Relaxed structures from a DFT study of Cd on Al's site at the P core of the 30° Shockley partial in AlP (F-43m)

They can include metastable forms and reference structures, such as a clean host or a free molecule. Learned potentials proposed many of the starting structures, and made any amorphous part.

The defect in the dipole's cell (Al287CdP288, net moment 1 μB), relaxed in r2SCAN:
576
Lattice="20.7067 -18.9869 0.9243 19.6401 18.9869 -0.847 0 0 15.4947" pbc="T T T"
P 12.066 9.081 -0.361
Al 27.742 9.871 -0.306
P 16.602 5.924 -0.199
P 23.321 5.913 -0.168
Al 18.842 6.704 -0.167
Al 25.547 6.703 -0.222
P 18.815 9.072 -0.182
P 25.519 9.067 -0.229
Al 14.318 9.863 -0.248
Al 21.052 9.856 -0.177
P 14.344 12.242 -0.228
Al 16.596 13.026 -0.154
Al 23.282 13.009 -0.175
P 21.16 2.754 -0.086
Al 23.384 3.547 -0.11
Al 16.667 3.557 -0.132
P 21.05 12.223 -0.145
P 16.659 15.4 -0.07
P 23.297 15.368 -0.104
Al 14.714 0.406 0.023
Al 21.279 0.387 0.032
Al 18.913 16.205 -0.046
P 12.566 -0.441 0.094
Al 25.945 -2.764 0.223
Al 12.549 -2.816 0.258
P 28.294 -6.704 0.373
Al 10.364 -6.098 0.429
P 10.404 -3.786 0.421
P 30.558 -3.474 0.367
Al 30.539 -5.876 0.461
P 8.101 -6.767 0.57
Al 5.874 -2.813 0.653
P 5.896 -0.481 0.714
Al 32.831 -2.738 0.784
Al 3.795 0.405 0.905
P 39.796 -0.406 1.021
Al 37.584 0.397 1.077
P 33.013 -0.373 1.156
P 4.108 2.769 1.171
Al 6.39 3.557 1.267
P 6.417 5.941 1.323
Al 33.33 3.627 1.411
P 9.335 -0.64 1.52
P 33.356 5.982 1.45
Al 8.681 6.687 1.506
P 11.03 2.714 1.622
P 31.098 2.925 1.585
Al 28.882 6.762 1.598
P 28.873 9.115 1.613
Al 10.942 9.898 1.554
Al 13.262 3.546 1.723
P 13.219 5.921 1.651
P 26.673 5.928 1.709
Al 15.464 6.706 1.725
P 15.45 9.081 1.701
Al 24.405 9.86 1.717
P 24.401 12.225 1.746
P 17.798 2.761 1.827
P 24.509 2.757 1.832
Al 20.031 3.547 1.84
Al 26.723 3.56 1.768
P 19.967 5.915 1.778
Al 22.2 6.703 1.769
P 22.173 9.071 1.756
Al 17.695 9.864 1.752
P 17.71 12.238 1.785
Al 19.952 13.029 1.801
P 29.026 -0.415 1.896
Al 11.374 0.37 1.945
Al 24.642 0.39 1.946
P 20.004 15.402 1.883
Al 22.247 16.208 1.862
P 15.725 -0.396 2.025
P 22.423 -0.407 1.973
Al 17.943 0.395 1.983
P 18.093 -16.216 2.122
Al 20.334 -15.419 2.09
P 20.328 -3.56 2.103
Al 15.847 -2.765 2.127
Al 22.56 -2.774 2.11
Al 31.089 0.646 2.096
P 20.395 -13.044 2.167
Al 22.641 -12.259 2.179
Al 15.946 -12.232 2.221
P 15.945 -9.866 2.244
P 22.658 -9.882 2.204
Al 18.178 -9.083 2.203
Al 24.902 -9.095 2.248
P 18.153 -6.714 2.184
P 24.893 -6.719 2.219
Al 20.387 -5.929 2.171
P 13.631 -3.568 2.22
P 27.097 -3.556 2.197
Al 29.34 -2.748 2.242
Al 13.673 -5.938 2.26
Al 27.137 -5.931 2.287
Al 9.232 -2.894 2.259
P 29.41 -9.905 2.383
Al 11.471 -9.107 2.372
P 11.456 -6.751 2.4
P 31.668 -6.695 2.426
Al 6.984 -5.956 2.515
Al 33.929 -5.942 2.624
P 6.995 -3.597 2.566
P 33.983 -3.565 2.705
Cd 7.264 0.42 2.667
Al 36.256 -2.786 2.799
P 2.753 -0.405 2.869
Al 0.547 0.399 2.917
P 36.464 -0.417 2.994
Al 34.262 0.378 3.077
P 7.567 2.877 3.208
P 34.401 2.762 3.31
Al 32.244 6.751 3.407
Al 9.826 3.506 3.491
Al 30.016 3.691 3.546
P 9.844 5.899 3.471
P 29.996 6.032 3.529
P 12.076 9.099 3.514
Al 12.076 6.713 3.567
Al 25.552 6.715 3.649
P 25.527 9.081 3.644
Al 14.324 9.876 3.627
Al 27.752 9.887 3.561
P 14.342 12.254 3.65
P 14.405 2.756 3.699
P 27.847 2.765 3.697
Al 16.651 3.543 3.746
P 16.595 5.915 3.677
P 23.327 5.918 3.704
Al 18.836 6.701 3.708
P 18.817 9.072 3.691
Al 21.055 9.862 3.696
P 21.064 12.233 3.728
Al 16.593 13.031 3.724
Al 23.3 13.027 3.697
Al 27.943 0.385 3.846
P 21.164 2.756 3.785
Al 23.386 3.55 3.762
P 16.646 15.404 3.813
P 23.35 15.396 3.773
Al 18.897 16.205 3.831
P 19.09 -0.404 3.913
P 25.736 -0.41 3.913
Al 14.53 0.394 3.926
Al 21.305 0.39 3.9
P 21.438 -16.212 4.02
Al 23.696 -15.425 4.034
Al 19.202 -2.771 4.031
P 12.275 -0.405 4.034
Al 16.988 -15.418 4.072
P 17.044 -13.043 4.143
P 23.757 -13.046 4.118
Al 19.281 -12.251 4.11
P 19.292 -9.877 4.137
Al 21.532 -9.092 4.136
P 21.513 -6.719 4.116
Al 17.033 -5.93 4.123
Al 23.754 -5.935 4.142
P 16.979 -3.563 4.059
P 23.699 -3.564 4.067
Al 12.483 -2.77 4.139
Al 25.936 -2.772 4.103
Al 26.008 -12.256 4.184
P 26.034 -9.874 4.198
Al 14.83 -9.088 4.192
P 14.807 -6.723 4.181
P 28.297 -6.699 4.247
P 30.57 -3.469 4.238
P 12.605 -9.884 4.278
Al 28.286 -9.09 4.298
Al 10.304 -5.91 4.317
Al 30.543 -5.874 4.334
P 10.251 -3.508 4.317
P 8.095 -6.739 4.436
Al 5.947 -2.781 4.569
Al 32.86 -2.765 4.643
P 6.13 -0.445 4.775
Al 3.941 0.389 4.804
Al 31.099 0.648 4.838
P 39.747 -0.406 4.905
P 33.166 -0.423 5.026
Al 37.539 0.4 4.967
P 4.123 2.771 5.038
Al 6.389 3.582 5.109
P 6.422 5.956 5.217
Al 33.348 3.627 5.27
P 33.363 5.982 5.325
Al 8.687 6.696 5.372
Al 10.943 9.902 5.428
P 10.985 2.696 5.513
P 31.13 2.905 5.452
P 13.207 5.904 5.528
Al 28.878 6.769 5.482
P 28.87 9.121 5.486
Al 13.241 3.523 5.609
Al 26.716 3.563 5.622
P 26.67 5.931 5.58
Al 15.456 6.697 5.601
Al 22.2 6.701 5.64
P 15.447 9.073 5.573
P 22.171 9.068 5.629
Al 17.693 9.86 5.626
Al 24.402 9.853 5.591
P 24.394 12.217 5.624
P 17.802 2.76 5.697
P 24.503 2.758 5.704
Al 20.034 3.546 5.711
P 19.968 5.915 5.65
P 17.711 12.233 5.656
Al 19.953 13.028 5.672
P 20.004 15.4 5.749
Al 22.243 16.213 5.721
P 15.739 -0.405 5.832
P 29.169 -0.363 5.774
Al 17.953 0.394 5.822
Al 24.621 0.39 5.835
P 22.409 -0.409 5.858
P 18.082 -16.214 5.997
Al 20.324 -15.416 5.963
P 20.392 -13.042 6.04
Al 20.386 -5.931 6.047
P 13.634 -3.579 6.049
P 20.326 -3.561 5.982
Al 15.849 -2.772 5.982
Al 22.557 -2.776 5.987
Al 11.219 0.38 6.05
Al 22.636 -12.251 6.052
Al 15.951 -12.231 6.094
P 15.947 -9.865 6.123
P 22.658 -9.875 6.077
Al 18.179 -9.083 6.078
Al 24.904 -9.088 6.124
P 18.152 -6.714 6.063
P 24.899 -6.711 6.093
Al 13.679 -5.947 6.116
P 27.117 -3.539 6.068
Al 29.362 -2.715 6.11
Al 11.47 -9.11 6.211
P 11.458 -6.753 6.2
Al 27.146 -5.919 6.161
P 29.412 -9.899 6.259
P 31.667 -6.692 6.303
Al 6.983 -5.997 6.403
Al 9.19 -2.887 6.386
Al 33.926 -5.936 6.506
P 6.979 -3.647 6.485
P 33.971 -3.556 6.599
Al 36.243 -2.776 6.682
P 2.734 -0.396 6.698
Al 7.077 0.404 6.75
Al 0.535 0.406 6.764
P 36.414 -0.402 6.898
Al 34.204 0.428 7.005
P 9.19 -0.579 7.08
P 7.496 2.749 7.066
P 34.396 2.791 7.194
P 9.809 5.87 7.345
Al 32.237 6.759 7.277
Al 9.791 3.475 7.375
Al 30.003 3.635 7.398
P 30.003 5.992 7.394
Al 12.057 6.692 7.439
P 12.066 9.082 7.386
Al 27.745 9.866 7.44
Al 25.548 6.703 7.525
P 25.521 9.068 7.519
Al 14.318 9.864 7.499
P 14.344 12.242 7.52
P 14.432 2.758 7.568
P 27.824 2.783 7.562
Al 23.385 3.546 7.637
Al 16.666 3.555 7.616
P 16.601 5.923 7.55
P 23.321 5.913 7.579
Al 18.841 6.705 7.581
P 18.817 9.074 7.566
Al 21.054 9.861 7.57
P 21.057 12.23 7.603
Al 16.596 13.027 7.594
Al 23.29 13.02 7.572
P 23.309 15.389 7.647
Al 27.988 0.426 7.67
P 21.16 2.754 7.66
P 16.656 15.401 7.679
Al 18.91 16.206 7.703
P 19.055 -0.401 7.79
P 25.777 -0.399 7.767
Al 14.688 0.402 7.777
Al 21.279 0.386 7.778
P 21.436 -16.208 7.888
Al 23.693 -15.416 7.893
P 16.963 -3.558 7.933
P 23.707 -3.559 7.939
Al 19.19 -2.769 7.905
P 12.526 -0.444 7.856
Al 16.99 -15.413 7.952
P 17.046 -13.04 8.019
P 23.754 -13.04 7.988
Al 19.282 -12.25 7.985
P 19.296 -9.877 8.011
Al 21.535 -9.091 8.012
P 21.518 -6.718 7.99
Al 17.024 -5.928 7.996
Al 23.758 -5.931 8.016
Al 12.553 -2.818 8.007
Al 25.946 -2.764 7.971
Al 26.003 -12.249 8.065
P 12.587 -9.864 8.148
P 26.031 -9.87 8.078
Al 14.82 -9.084 8.065
P 14.794 -6.717 8.056
P 28.294 -6.701 8.122
P 30.558 -3.474 8.116
Al 28.285 -9.092 8.174
Al 10.361 -6.078 8.183
Al 30.539 -5.875 8.21
P 10.396 -3.754 8.18
P 8.106 -6.772 8.315
Al 5.888 -2.796 8.428
Al 32.83 -2.738 8.531
P 5.923 -0.419 8.61
Al 3.767 0.423 8.682
P 39.785 -0.405 8.778
Al 37.575 0.399 8.828
P 33.011 -0.372 8.901
P 4.085 2.782 8.917
Al 6.365 3.549 8.991
P 6.417 5.926 9.086
Al 33.33 3.626 9.157
P 33.356 5.981 9.195
P 31.098 2.925 9.331
Al 8.679 6.682 9.253
Al 28.884 6.757 9.344
Al 10.94 9.892 9.302
P 9.251 -0.597 9.357
P 11.028 2.713 9.36
P 13.214 5.917 9.398
P 15.448 9.078 9.448
P 28.875 9.11 9.358
Al 13.266 3.543 9.471
Al 26.723 3.559 9.514
P 19.967 5.915 9.526
P 26.674 5.926 9.455
Al 15.461 6.704 9.474
Al 22.2 6.702 9.516
P 22.172 9.07 9.503
Al 17.693 9.863 9.5
Al 24.404 9.857 9.464
P 17.709 12.237 9.532
P 24.399 12.223 9.493
Al 19.952 13.028 9.549
P 29.026 -0.415 9.644
P 17.798 2.76 9.574
P 24.509 2.756 9.579
Al 20.032 3.546 9.586
P 20.001 15.401 9.631
Al 22.242 16.206 9.612
P 22.425 -0.407 9.718
Al 11.357 0.38 9.716
Al 17.944 0.394 9.726
Al 24.642 0.39 9.692
Al 20.329 -15.415 9.838
P 20.328 -3.561 9.849
P 15.725 -0.4 9.765
Al 31.088 0.647 9.842
P 18.09 -16.214 9.871
P 20.391 -13.042 9.916
Al 22.635 -12.256 9.929
Al 18.178 -9.084 9.949
P 18.154 -6.715 9.93
Al 20.387 -5.93 9.918
P 27.097 -3.555 9.945
Al 15.852 -2.769 9.872
Al 22.56 -2.774 9.856
Al 15.946 -12.233 9.967
P 15.945 -9.868 9.99
P 22.655 -9.88 9.954
Al 24.899 -9.09 10.003
P 24.891 -6.716 9.97
Al 13.679 -5.945 10.005
Al 27.137 -5.93 10.036
P 13.638 -3.575 9.962
Al 9.226 -2.905 10.035
Al 29.339 -2.749 9.99
P 29.407 -9.911 10.134
Al 11.473 -9.113 10.114
P 11.461 -6.755 10.139
P 31.666 -6.7 10.175
Al 6.987 -5.985 10.261
P 7.002 -3.624 10.312
Al 33.927 -5.944 10.372
Al 7.244 0.391 10.39
P 33.979 -3.567 10.453
Al 36.251 -2.787 10.546
P 2.737 -0.406 10.629
P 36.455 -0.417 10.743
Al 0.529 0.402 10.674
Al 34.255 0.379 10.825
P 7.545 2.716 10.913
P 34.398 2.762 11.058
Al 9.826 3.455 11.239
P 9.818 5.854 11.217
Al 32.244 6.748 11.152
Al 30.016 3.69 11.294
P 29.996 6.031 11.277
Al 12.061 6.687 11.315
P 12.065 9.078 11.261
Al 27.755 9.875 11.308
P 14.408 2.753 11.445
P 27.846 2.764 11.444
P 16.595 5.914 11.424
Al 25.552 6.712 11.396
P 18.817 9.073 11.438
P 25.528 9.078 11.39
Al 14.315 9.865 11.375
Al 21.056 9.864 11.444
P 14.336 12.245 11.396
Al 23.305 13.031 11.447
P 21.164 2.756 11.532
Al 16.655 3.543 11.493
Al 23.386 3.549 11.509
P 23.327 5.917 11.451
Al 18.837 6.701 11.456
P 21.068 12.236 11.475
Al 16.588 13.025 11.471
P 23.359 15.406 11.519
Al 21.307 0.39 11.644
Al 27.941 0.384 11.594
P 16.641 15.399 11.559
Al 18.891 16.202 11.578
P 19.094 -0.404 11.655
P 25.735 -0.409 11.661
Al 14.544 0.391 11.67
P 21.431 -16.211 11.771
Al 16.985 -15.416 11.822
Al 23.686 -15.421 11.788
P 16.982 -3.564 11.805
P 23.697 -3.562 11.815
Al 19.204 -2.772 11.778
P 12.293 -0.416 11.772
P 17.041 -13.042 11.892
P 23.752 -13.045 11.869
Al 26.004 -12.263 11.939
Al 19.277 -12.25 11.859
P 19.29 -9.876 11.885
P 26.033 -9.88 11.948
Al 14.831 -9.09 11.939
Al 21.529 -9.091 11.886
P 14.81 -6.727 11.927
P 21.511 -6.718 11.864
Al 17.035 -5.932 11.869
Al 23.751 -5.932 11.891
Al 12.496 -2.782 11.884
Al 25.935 -2.771 11.851
P 12.607 -9.889 12.021
Al 28.284 -9.095 12.048
P 28.295 -6.703 11.995
P 30.569 -3.472 11.986
Al 10.313 -5.932 12.061
Al 30.542 -5.877 12.082
P 10.268 -3.533 12.061
P 8.102 -6.753 12.181
Al 5.966 -2.795 12.296
Al 32.858 -2.766 12.391
P 6.231 -0.422 12.387
Al 3.965 0.383 12.53
Al 31.097 0.648 12.586
P 39.729 -0.409 12.652
Al 37.526 0.401 12.715
P 33.163 -0.424 12.776
P 4.124 2.758 12.784
Al 6.394 3.527 12.86
P 6.429 5.911 12.947
Al 33.346 3.628 13.018
P 33.361 5.983 13.074
Al 8.685 6.678 13.124
P 31.129 2.905 13.201
Al 28.878 6.767 13.231
P 28.87 9.119 13.237
Al 10.94 9.893 13.176
P 10.989 2.681 13.261
P 13.203 5.899 13.276
P 26.669 5.93 13.327
Al 15.453 6.694 13.347
P 15.444 9.07 13.32
Al 24.402 9.851 13.337
P 17.804 2.76 13.444
Al 13.244 3.519 13.355
Al 26.716 3.562 13.369
P 19.968 5.915 13.397
Al 22.201 6.7 13.387
P 22.17 9.067 13.376
Al 17.691 9.858 13.372
P 17.709 12.231 13.402
P 24.393 12.213 13.371
Al 19.951 13.026 13.418
P 29.168 -0.364 13.522
P 24.503 2.757 13.451
Al 20.035 3.547 13.458
P 20.003 15.398 13.493
Al 22.243 16.211 13.47
P 15.755 -0.406 13.572
P 22.408 -0.408 13.606
Al 17.964 0.394 13.566
Al 24.62 0.391 13.583
P 18.079 -16.213 13.746
Al 20.321 -15.414 13.715
P 20.325 -3.56 13.731
Al 15.852 -2.773 13.729
Al 22.556 -2.774 13.735
P 20.388 -13.041 13.788
Al 22.632 -12.252 13.804
Al 15.949 -12.23 13.843
P 22.656 -9.876 13.825
Al 18.177 -9.082 13.828
P 18.151 -6.713 13.812
P 24.898 -6.71 13.839
Al 20.385 -5.93 13.796
P 13.639 -3.583 13.799
P 27.116 -3.539 13.815
Al 11.249 0.361 13.787
P 15.945 -9.865 13.872
Al 24.901 -9.087 13.871
P 11.465 -6.769 13.943
Al 13.681 -5.95 13.863
Al 27.144 -5.919 13.908
Al 29.361 -2.716 13.858
P 29.409 -9.914 14.005
Al 11.473 -9.122 13.956
P 31.665 -6.699 14.05
Al 6.985 -6.006 14.141
Al 9.207 -2.916 14.121
P 6.987 -3.659 14.212
Al 33.924 -5.94 14.253
P 33.969 -3.56 14.346
Al 36.241 -2.778 14.43
P 2.739 -0.399 14.415
Al 0.538 0.404 14.492
Al 7.132 0.386 14.464
P 36.41 -0.404 14.648
P 9.242 -0.614 14.771
Al 34.202 0.428 14.754
P 7.509 2.733 14.818
P 34.395 2.792 14.942
Al 32.237 6.76 15.028
Al 9.801 3.465 15.131
Al 30.002 3.636 15.147
P 9.812 5.863 15.095
P 30.003 5.993 15.144
Al 12.057 6.69 15.189
P 14.435 2.761 15.316
P 27.823 2.783 15.31
Al 27.987 0.426 15.418
P 19.055 -0.4 15.54
P 25.776 -0.398 15.515
P 21.442 -16.21 15.634
Al 16.989 -15.412 15.701
Al 23.703 -15.427 15.655
P 23.756 -13.048 15.731
Al 19.281 -12.25 15.735
P 21.517 -6.717 15.737
Al 17.022 -5.926 15.746
P 16.961 -3.556 15.683
P 23.707 -3.559 15.687
Al 19.188 -2.768 15.654
P 17.045 -13.039 15.767
Al 26.007 -12.26 15.798
P 19.295 -9.876 15.759
P 26.033 -9.878 15.813
Al 14.818 -9.083 15.815
Al 21.534 -9.09 15.76
P 14.791 -6.715 15.807
Al 23.757 -5.931 15.763
P 12.585 -9.864 15.9
Al 28.284 -9.096 15.918
